{"compound": "15R-SiC", "space_group": "#160", "method": "Tersoff (force field)", "remark": "without LO-TO splitting", "top optical phonon [cm⁻¹]": 974, "measured": "highest zone-centre phonon = 965 cm⁻¹ (15R, Raman)"}
{"compound": "Cd2Mg2STe2Se", "space_group": "#38", "method": "PET-OMat-S (machine-learned potential)", "remark": "without LO-TO splitting", "top optical phonon [cm⁻¹]": 282}
{"compound": "α′-Ag3In", "space_group": "#221", "system": "uniaxial [111] strain of -1%", "method": "HSE06", "remark": "doubtful: the k-mesh, or the interpolation on it, may be too coarse; without LO-TO splitting", "top optical phonon [cm⁻¹]": 147}
{"compound": "Cd3Hg2SSe4", "space_group": "#160", "method": "r2SCAN", "remark": "without LO-TO splitting", "top optical phonon [cm⁻¹]": 271}